Calculated properties

Calculations on the rubidium telluride Rb2Te3 (Pnma) with r2SCAN yield a density of 4.39 g/cm³, an energy above competing phases of -28 meV/atom and a cohesive energy of 2.54 eV/atom.
With r2SCAN, we obtain for the lanthanum aluminum hydride LaAlH6 (R-3m) a density of 3.69 g/cm³, an energy above competing phases of -52 meV/atom and a cohesive energy of 3.12 eV/atom.
Calculations on BeBP3O10 (P21) with r2SCAN+rVV10 yield a density of 2.14 g/cm³ and a cohesive energy of 5.75 eV/atom.
With r2SCAN, we obtain for Li7Be4Si3B (P-43m) a density of 1.74 g/cm³, a cohesive energy of 3.09 eV/atom and a states at Fermi level of 0.208 per eV per atom.
With r2SCAN+rVV10, we obtain for intermetallic LiMnBi (P4/nmm) a density of 6.31 g/cm³, an energy above competing phases of 48 meV/atom and a cohesive energy of 2.83 eV/atom.
Calculations on LaB2N2 (Cmmm) with r2SCAN yield a density of 5.49 g/cm³, an energy above competing phases of 137 meV/atom, a cohesive energy of 6.40 eV/atom and a states at Fermi level of 0.15 per eV per atom.
Calculations on the scandium platinum phosphide ScPtP (P63mc) with r2SCAN+rVV10 yield a density of 8.95 g/cm³, a cohesive energy of 5.95 eV/atom and a states at Fermi level of 0.353 per eV per atom.
Calculations on Ge2(OH)3F (P31m) with r2SCAN yield a density of 3.17 g/cm³, an energy above competing phases of 135 meV/atom and a cohesive energy of 3.91 eV/atom.